Computed values

HSE06@PBE gives orthorhombic Ca3NAs (Pnma, No. 62) a calculated minimum direct energy gap of 1.910 eV.
GGA-PBE predicts that hexagonal cobalt disilicide (P6/mmm, No. 191) has a calculated energy band gap of 0.00 eV.
GGA-PBE predicts that monoclinic GeC2O6 (C2, No. 5) has a calculated energy band gap of 4.09 eV.
r²SCAN predicts that trigonal Al3P2As (P-3m1, No. 164) ((0001) in-plane biaxial strain of +3%, no out-of-plane cell relaxation) has a mean nearest-neighbour (NN) spacing of 2.585 Å, a shortest bond length from Al to its first coordination sphere of 2.560 Å and a maximum distance from Al to its first-shell neighbors of 2.677 Å.